DFT results

| crystal | system | method | remark | result |
|---|---|---|---|---|
| 4H-SiC | Cl substituting for C adjacent to a Si-on-C antisite, 4H polytype, charge +1, on the C site with 4 Si at 1.88 to 1.90 Å and the C site with 4 Si at 1.89 Å, atom: Si with 4 Si at 2.13 to 2.17 Å, part of the defect | PBEsol ΔSCF on r²SCAN geometries | such values missed their lab check; the frozen core may make Si's shifts 10 to 20% too large | Si 2p core-level binding energy shift relative to the average over Si sites in the perfect crystal -2.20 eV |
| HfO2/SiO2 on Si0.5Ge0.5(001) strained to Si | Si atom (bonded to 4 Si at 2.35 to 2.37 Å; 2.8 Å from the defect's centre; 7.4 Å into the Si0.5Ge0.5 from the Si0.5Ge0.5/SiO2 interface at the channel's upper face) at interstitial H (charge -1; 7.2 Å into the Si0.5Ge0.5 from the Si0.5Ge0.5/SiO2 interface at the channel's upper face) in a stack | PBEsol ΔSCF on HSE06 geometries | atoms' shifts narrowly missed their lab check; one small model of the interface; the alloy is an ordered stand-in; the frozen core made Si's shifts 12% too large in test molecules | Si 2p BE shift (reference: mean line position inside defect-free Si0.5Ge0.5) -0.24 eV; Si 2p initial-state shift with respect to the average binding energy in the interior of the Si0.5Ge0.5 without the defect -0.32 eV; core-hole relaxation part of the Si 2p chemical shift with respect to the mean line inside the defect-free Si0.5Ge0.5 0.08 eV |